[MS-B86bl] cubic ZrIn6 in Fm-3m, #225: mean density of states in a window of roughly ±0.4 eV centred on EF = 0.530 states/eV per atom
[PBEsol] trigonal Co3Ag2 in P3m1, #156, Pd on the Ag site (Pd_Ag) (site 3 of 4), 25% Pd: mean density of states in a window of roughly ±0.4 eV centred on EF = 0.954 states/eV per atom, spin polarization near the Fermi level = -58.46 %, net spin magnetization integrated over the cell = 10.03 Bohr magnetons, maximum atom-resolved spin moment = 1.852 Bohr magnetons
[HSE03] trigonal ZrNb3CN3 in P3m1, #156, neutral vacancy on the C sublattice (V_C), 32-atom cell: mean density of states in a window of roughly ±0.4 eV centred on EF = 0.313 states/eV per atom
[PBEsol] cubic V4CoOs3 in Im-3m, #229: mean density of states in a window of roughly ±0.4 eV centred on EF = 1.159 states/eV per atom, spin polarization near the Fermi level = 5.35 %, G_VRH = 112.6 GPa, Young's modulus (Voigt–Reuss–Hill average) = 299.3 GPa, maximum atom-resolved spin moment = 1.402 Bohr magnetons, magnetocrystalline anisotropy energy (positive for an easy axis) = 0.000 meV per atom